BaO6PbTi2 in I4mm, Zr_Ti, substituted fraction x = 1/6; PBEsol; lattice constant a 5.613 Å; lattice constant c 8.233 Å; mean distance from the doped site to its 5 nearest neighbours 2.052 Å; change in volume per atom 2.235 %
Pt3S2Se4 in P-3m1, Ga_Pt (next to 6 Se), substituted fraction x = 1/12; PBE+D3(BJ); lattice constant a 3.698 Å; lattice constant c 14.41 Å; mean distance from the doped site to its 6 nearest neighbours 2.564 Å; change in volume per atom 0.509 %
LaSi2NbO8 in I-4m2; PBEsol; lattice constant a 6.889 Å; lattice constant c 5.991 Å; density 4.858 g/cm³; mean distance to the nearest neighbour 1.751 Å; shortest distance between two atoms 1.642 Å
Fe in I4/mmm, Ni_Fe, 6.25% Ni-doped, under +3% (001) epitaxial strain; PBE; lattice constant a 2.914 Å; lattice constant c 2.777 Å; mean distance from the doped site to its 14 nearest neighbours 2.654 Å; change in volume per atom 1.017 %
WVC2 in Pmm2, Cr substituting for V, 25% Cr; PBEsol; lattice constant a 2.758 Å; lattice constant b 2.841 Å; lattice constant c 4.897 Å; mean distance from the doped site to its 6 nearest neighbours 2.099 Å; change in volume per atom -1.220 %
C2NbSi in P3m1; PBE; lattice constant a 3.223 Å; lattice constant c 16.48 Å
O4WZn in P2/c, N_O (2-fold site), substituted fraction x = 1/16; r2SCAN; lattice constant a 4.677 Å; lattice constant b 5.767 Å; lattice constant c 4.920 Å; mean distance from the doped site to its nearest neighbour 1.885 Å; change in volume per atom 0.927 %
MoN in P63/mmc, W_Mo (site 1 of 2), 6.25% W-doped; PBEsol; lattice constant a 2.832 Å; lattice constant c 11.31 Å; mean distance from the doped site to its 6 nearest neighbours 2.117 Å; change in volume per atom 0.114 %
PdAs2 in Pa-3, Sn substituting for As, 1 in 16; r2SCAN; lattice constant a 6.064 Å; mean distance from the doped site to its 4 nearest neighbours 2.609 Å; change in volume per atom 1.808 %
cubic InN; PBE; lattice constant a 5.049 Å; density 6.648 g/cm³; mean distance to the nearest neighbour 2.186 Å; mean distance from N to its 4 nearest neighbours 2.186 Å; vs measured: a = 4.98 Å (3C, 298 K), density 6.97 g/cm³ (cubic, X-ray)
ScGeSbTe4 in R3m; r2SCAN+rVV10; lattice constant a 4.171 Å; lattice constant c 41.95 Å
Ge3SSeTe in Cm, P_Se, substituted fraction x = 1/4; PBE; lattice constant a 7.346 Å; lattice constant b 3.933 Å; lattice constant c 9.764 Å; mean distance from the doped site to its 3 nearest neighbours 2.520 Å; change in volume per atom -3.118 %
AlO3Sc in R3c; r2SCAN; lattice constant a 5.076 Å; lattice constant c 13.14 Å; density 4.076 g/cm³; mean distance to the nearest neighbour 1.912 Å; shortest distance between two atoms 1.872 Å; vs measured: AlO3Sc (perovskite, Pnma): density 4.28 g/cm³
Sn2GeSi3N8 in Pm; PBEsol; lattice constant a 7.987 Å; lattice constant b 3.093 Å; lattice constant c 8.002 Å
Li2NbO6Ta in R3; r2SCAN; lattice constant a 5.133 Å; lattice constant c 13.84 Å
Se7TeW4 in P3m1, P_Se (site 7 of 7), substituted fraction x = 1/21; r2SCAN+rVV10; lattice constant a 3.336 Å; lattice constant c 26.41 Å; mean distance from the doped site to its 3 nearest neighbours 2.411 Å; change in volume per atom -0.595 %
GaS in P-6m2; PBE+D3(BJ); lattice constant a 3.608 Å; lattice constant c 15.38 Å; density 3.900 g/cm³; mean distance to the nearest neighbour 2.355 Å; mean spacing of the layers 7.690 Å; vs measured: GaS (P63/mmc): density 3.86 g/cm³ (298 K)
Ge2Si2TiW in C2; PBEsol; lattice constant a 4.750 Å; lattice constant b 8.422 Å; lattice constant c 4.921 Å; density 8.332 g/cm³; mean distance to the nearest neighbour 2.542 Å; β of the conventional cell 118.7 °
CGeSi2 in P63mc, Ga_Si (3-fold site), 6.25% Ga-doped; PBEsol; lattice constant a 3.431 Å; mean distance from the doped site to its 3 nearest neighbours 2.156 Å
Ge2Sn in P3m1; PBEsol; lattice constant a 4.228 Å; lattice constant c 10.35 Å
marcasite-type RuSb2, Sn_Sb, substituted fraction x = 1/16; PBEsol; lattice constant a 5.976 Å; lattice constant b 6.655 Å; lattice constant c 3.174 Å; mean distance from the doped site to its 6 nearest neighbours 2.873 Å; change in volume per atom 0.199 %
IO2SbTh2 in P4mm, Cl_I, substituted fraction x = 1/4; PBEsol; lattice constant a 4.112 Å; lattice constant c 7.467 Å; mean distance from the doped site to its 13 nearest neighbours 3.344 Å; change in volume per atom -1.673 %
AlInP2 in P-4m2, Sn_In, 10% Sn-doped; PBEsol; lattice constant a 3.998 Å; lattice constant c 5.692 Å; mean distance from the doped site to its 4 nearest neighbours 2.537 Å; change in volume per atom 0.039 %
TaNbN2 in Pmm2; PBEsol; lattice constant a 2.865 Å; lattice constant b 2.931 Å; lattice constant c 5.075 Å